DFT results

r2SCAN gives YRhAl (space group Pnma) a r2SCAN electron-phonon resistivity at 300 K in the lowest-resistivity direction, including any SOC correction of 29.48 uOhm cm.
r2SCAN+U predicts that Sr12Fe8O27 (space group P-1) has a shear modulus G of 75 GPa and a Young's modulus of 190 GPa.
r2SCAN gives Cu2HgSiTeS3 (space group Cm) an e-ph coupling parameter for 0.1 doped holes per atom using the r²SCAN functional of 0.25, a r2SCAN ωln for hole doping of 0.1 per atom of 12.7 meV, a Tc (anisotropic, r2SCAN, 0.1 holes/atom) of 0.0 K and a superconducting Tc at 0.1 holes/atom (r2SCAN) of 0.0 K.
HSE06 gives Ag2CdSiTe4 (space group I-42m) (temperature: 300) a κL,c (300 K, BTE, HSE06) of 1.12 W m-1 K-1.
anisotropic Eliashberg theory in r2SCAN predicts that YSc4O (space group Cmcm) has a r2SCAN superconducting critical temperature from the anisotropic Eliashberg equations with any spin–orbit coupling (SOC) correction applied of 0.9 K.
r2SCAN+rVV10 predicts that a (010) slab of Ga2TeSe2 (space group Cc) has an E_surf of 0.5 J/m^2.
r2SCAN+D4 gives skippenite (Bi2TeSe2) a net magnetization of 0.0 μB per atom.
r2SCAN with independent particles and HSE06's gap, where absorption reaches 1 per μm gives La3YO6 (space group R-3) (gap: HSE06, wavelength: 589, thickness: 500) (remark: 0.34 eV above the gap) an absorption onset (α = 1 μm⁻¹) of 5.72 eV.
G0W0@r2SCAN gives orthorhombic LaLuO3 a Nv*K* (holes, G_0W_0) of 3.1, a hole mass mh at the G_0W_0 level (min. over directions) of 1.14 m0, a G0W0 hole effective mass along the heaviest direction of 2.01 m0, an assured G₀W₀ valence-band complexity factor of 1.1 and an assured hole density-of-states effective mass (G0W0) of 1.23 m0.
G0W0@r2SCAN gives TiB (space group Pnma) a hot-electron lifetime at 2 eV (G0W0) of 5.7 fs, an electron IMFP at 2 eV (G0W0) of 1.9 nm, an electron IMFP at 5 eV (G0W0) of 0.3 nm, a quasihole lifetime at 2 eV from one-shot GW of 5.1 fs and an inelastic mean free path (IMFP) of 2 eV holes from G₀W₀ of 1.41 nm.
G0W0@r2SCAN predicts that Sr2Rh3Zn (space group R-3m) has a hot-electron lifetime at 2 eV (G0W0) of 6.3 fs, an electron IMFP at 2 eV (G0W0) of 3.4 nm, an electron IMFP at 5 eV (G0W0) of 0.8 nm, a quasihole lifetime at 2 eV from one-shot GW of 2.1 fs and an inelastic mean free path (IMFP) of 2 eV holes from G₀W₀ of 0.47 nm.
linear response in r2SCAN predicts that Ta2Co (space group I4/mcm) has an e-ph coupling parameter λ from the r²SCAN meta-GGA of 0.54.
r2SCAN gives a (310) slab of Mn4RuAl5 (space group P4/m) an E_surf of 1.7 J/m^2.
r2SCANh gives ZnInAsTe (space group R3m) a static εr of 12.
r2SCAN gives Sn3(PO4)2 (space group P21/c) a shear modulus G of 12 GPa and a Young's modulus of 29 GPa.
r2SCAN predicts that Co2AlSi2 (space group P-3m1) has a crystallographic density Dx of 5.54 g/cm3, a decomposition energy ΔEd (compound minus competing phases) of 31 meV/atom and a density of states at the Fermi level of 0.28 per eV per atom.
r2SCAN predicts that Er6C3Te2 (space group P-3m1) has a resistivity ρ at 300 K of 97 uOhm cm.
r2SCAN gives Ti2ZnN (space group Cmcm) an E_f of -1.2 eV/atom.
r2SCAN+rVV10 predicts that Sc7As3Te6 (space group C2/m) has a net magnetization of 0.0 μB per atom.
r2SCAN+U gives BaMn6O12 (space group C2/m) an E_f of -2.1 eV/atom.
r2SCAN, quasi-harmonic to first order predicts that Nb3Sb2Te5 (space group I-43m) has a direction-averaged linear expansion coefficient αL(300 K) computed with the r2SCAN functional of 8.4 ×10⁻⁶ K⁻¹, a linear thermal expansivity α averaged from 300 K to 1000 K using the r2SCAN meta-GGA of 8.7 ×10⁻⁶ K⁻¹, a thermodynamic Gruneisen parameter γth at T = 300 K from the r2SCAN meta-GGA of 1.51 and a r2SCAN thermal pressure coefficient at 300 K of 2.45 MPa/K.
strained cells' levels (r2SCAN, without spin-orbit coupling) predicts that SrGeSe2 (space group P2_1/c) (temperature: 600, bands: hse06, carriers: electrons, doping: 19) has a conduction-band deformation potential of 2.5 eV.
r2SCAN+U predicts that Mg2NiO3 (space group C2/m) has a crystallographic density Dx of 4.66 g/cm3 and a decomposition energy ΔEd (compound minus competing phases) of 7 meV/atom.
strained cells' stresses (r2SCAN+rVV10) predicts that AgZnInS3 (space group Cm) has a P-wave modulus (AMSET input) of 94 GPa.
HSE06 gives TaNbO5 (space group Pnma) a calculated energy band gap of 3.9 eV.
HSE06 gives Al17O21N3 (space group P1) a V/N of 9 Å^3/atom.
r2SCAN predicts that Ca2IrPdP2 (space group Pmc2_1) has a bulk modulus of 96 GPa.
r2SCAN+rVV10 gives beta-GaSe (space group P63/mmc) an E_f of -0.7 eV/atom. When GaSe (phase not stated) is measured, the formation enthalpy is -38.5 kcal/mol, or -0.835 eV/atom (298 K).
isotropic Eliashberg theory in PBEsol predicts that Y3Ge2 (space group P4/mbm) has a superconducting transition temperature from isotropic Eliashberg theory of 3.4 K.
r2SCAN with spin-orbit coupling predicts that Y4NiAu3 (space group Pmm2) has an average spin splitting at the Fermi level (r2SCAN) of 71 meV.
the Boltzmann equation for a metal (on r2SCAN's electron-phonon coupling, with PBEsol's spin-orbit correction) predicts that ordered ZrSn0.5Ge1.5 (space group Pmma) has an electron mean free path λ at 300 K (r2SCAN, with any SOC correction) of 7.9 nm, a phonon contribution to the electrical resistivity at 300 K at the r2SCAN level, with any spin-orbit coupling (SOC) correction included of 43.63 uOhm cm, a r2SCAN square-wire resistivity ρ (w = 8 nm, T = 300 K, any SOC correction included) of 58.4 uOhm cm, an electron Drude lifetime τD at T = 300 K from r2SCAN, with spin–orbit correction if any of 13.5 fs, a ρ_max/ρ_min over crystal directions of 3.52 and a ρph(300 K) along the most conductive axis of 32.50 uOhm cm.
r2SCAN gives a (20-21) slab of Hf2GeC MAX phase an E_surf of 2.0 J/m^2.